{"formula": "CdMg3O6Zn2", "sg": "Cm", "xc": "DFT-LDA", "remark": "doubtful: it includes the strain energy of another functional's geometry", "ΔH_mix relative to CdZn5O6 (Cm) and CdMg5O6 (Cm) [meV/atom]": -4.677}